First-principles data

K3Ag3As2 in R-3m, #166 by r²SCAN+rVV10 → electric field gradient (EFG) Vzz at silver nuclei -18.8 ×10²¹ V/m², η of the EFG at Ag 0.20, electric field gradient (EFG) Vzz at arsenic nuclei 4.01 ×10²¹ V/m², η of the EFG at As 0.00, absolute value of the nuclear quadrupole coupling constant of arsenic 30.2 MHz, highest As NQR frequency 15.1 MHz